Simulation summary

According to LAK, Mg$_2$Cd$_2$Hg$_4$Te$_3$Se$_5$ [No. 107] (remark: doubtful: it includes the strain energy of another functional's geometry) has an energy of mixing from MgCdHg2Te4 and MgCdHg2Se4 in the P4mm structure of 45.85 meV/atom.

At the PBEsol level, a (100)-oriented surface of Cu$_2$Ge$_3$O$_8$ [No. 12] (film 9.6 angstroms in thickness) (remark: not the ground state) shows a net moment of 0.2 μB per atom.